formula & space group & functional & result \\
\hline
Cr2MnSe6Tl2 & C2/m & r²SCAN & nearest-neighbour bond length d(Mn–Se) 2.52 Å; nearest-neighbour bond length d(Cr–Se) 2.54 Å; nearest-neighbour bond length d(Tl–Se) 3.22 Å \\
AsHKRb & Cm & r2SCAN+rVV10 & nearest-neighbour bond length d(As–H) 1.53 Å; nearest-neighbour bond length d(K–H) 2.59 Å; nearest-neighbour bond length d(Rb–H) 2.78 Å \\
CaHf4Rh5 & P4/mmm & r²SCAN & nearest-neighbour bond length d(Hf–Rh) 2.68 Å; nearest-neighbour bond length d(Ca–Rh) 3.18 Å \\
AsBiCaCdSr & Cmc21 & r2SCAN+rVV10 & nearest-neighbour bond length d(Cd–As) 2.77 Å; nearest-neighbour bond length d(Cd–Bi) 2.87 Å; nearest-neighbour bond length d(Ca–As) 3.08 Å; nearest-neighbour bond length d(Sr–As) 3.27 Å \\
LaNi4Sn2 & I4/mcm & r²SCAN & distance between nearest nickel atoms 2.49 Å; nearest-neighbour bond length d(Ni–Sn) 2.56 Å; nearest-neighbour bond length d(La–Ni) 3.08 Å \\
BaCa2LaTe4 & P2/m & r2SCAN+rVV10 & nearest-neighbour bond length d(Ca–Te) 3.14 Å; nearest-neighbour bond length d(La–Te) 3.29 Å; nearest-neighbour bond length d(Ba–Te) 3.38 Å \\
La12Ni5In & Immm & r²SCAN & distance between nearest nickel atoms 2.69 Å; nearest-neighbour bond length d(La–Ni) 2.77 Å; nearest-neighbour bond length d(La–In) 3.56 Å \\
In4La5Mg & P4/mmm & r²SCAN & nearest-neighbour bond length d(La–In) 3.39 Å; nearest-neighbour bond length d(La–Mg) 3.45 Å \\